Calculated properties

Q: What does r2SCAN+U+rVV10 give for K2MoOCl5 (potassium oxopentachloromolybdate(V)) [Pnma, no. 62]?
A: The bulk modulus is 19 GPa.

Q: What does r²SCAN give for Sc3Au2Zn [P-3m1]?
A: The bulk modulus is 103 GPa.

Task: estimate the r²SCAN result for Mn2Ni3P [R-3m, no. 166].
Answer: bulk modulus 169 GPa

Q: What does r²SCAN give for Bi6VO12 [R-3, no. 148]?
A: The bulk modulus is 86 GPa.

Task: estimate the r²SCAN result for La3Al4Si2 [C2/m].
Answer: bulk modulus 75 GPa

Q: What does r²SCAN give for FeNi5 [C2/m, no. 12]?
A: The bulk modulus is 211 GPa.

Q: What does r²SCAN give for Ca2PtScO6 [P2_1/c, no. 14]?
A: The bulk modulus is 168 GPa.

Q: What does r²SCAN give for Ni9GaAl2 [P4/mmm, no. 123]?
A: The bulk modulus is 203 GPa.

Q: What does r²SCAN give for CaMgCu2Si2 [P-3m1]?
A: The bulk modulus is 81 GPa.

Q: What does r²SCAN give for SrPtGe3 [I4mm, no. 107]?
A: The bulk modulus is 89 GPa.

Task: estimate the r²SCAN result for Ag2Nb2(P2O7)3 [P63/m].
Answer: bulk modulus 30 GPa

Task: estimate the r²SCAN result for ZrCuGa2 [Cmcm, no. 63].
Answer: bulk modulus 125 GPa

Q: What does r²SCAN give for BaCuIrO6 [C2, no. 5]?
A: The bulk modulus is 81 GPa.

Q: What does r²SCAN give for Ti8PdSn2 [C2/m, no. 12]?
A: The bulk modulus is 116 GPa.

Q: What does r²SCAN give for HfTi2C2 [R-3m, no. 166]?
A: The bulk modulus is 162 GPa.

Task: estimate the r²SCAN result for Bi2In3O8 [C2/m, no. 12].
Answer: bulk modulus 123 GPa

Q: What does r²SCAN give for AgAlSnSe4 [Imma, no. 74]?
A: The bulk modulus is 64 GPa.

Q: What does r²SCAN give for Ca4Au3 [R-3m, no. 166]?
A: The bulk modulus is 42 GPa.

Task: estimate the r²SCAN result for W2MnB2 [P4/mbm, no. 127].
Answer: bulk modulus 314 GPa

Q: What does r2SCAN+U give for Ba3MnNb2O9 (barium manganese niobate) [P-3m1, no. 164]?
A: The bulk modulus is 143 GPa.

Task: estimate the r²SCAN result for Y3InC3 [Pmma].
Answer: bulk modulus 84 GPa

Task: estimate the r²SCAN result for K2PdTe3O12 [R-3m].
Answer: bulk modulus 116 GPa

Q: What does r2SCAN+U give for PbCo3(P2O7)2 [P21/c]?
A: The bulk modulus is 99 GPa.

Task: estimate the r²SCAN result for L12 TaIr3 [Pm-3m, no. 221].
Answer: bulk modulus 351 GPa

Q: What does r²SCAN give for MgRh2Zn [P4/mmm, no. 123]?
A: The bulk modulus is 159 GPa.

Q: What does r²SCAN give for SrAgAl2 [Cmcm, no. 63]?
A: The bulk modulus is 48 GPa.

Task: estimate the r²SCAN result for La6Al2Ge [P-62m].
Answer: bulk modulus 41 GPa

Task: estimate the r²SCAN result for BaGeN2 [Cmce, no. 64].
Answer: bulk modulus 96 GPa

Q: What does r2SCAN+U give for Ba2GdMoO6 [C2/m, no. 12]?
A: The bulk modulus is 140 GPa.

Q: What does r2SCAN+U+rVV10 give for C7H13FeNO9 [P-1, no. 2]?
A: The bulk modulus is 26 GPa.

Q: What does r²SCAN give for YMnFeP2 [I-4m2, no. 119]?
A: The bulk modulus is 91 GPa.

Q: What does r²SCAN give for YHf2Zn9 [R-3m, no. 166]?
A: The bulk modulus is 107 GPa.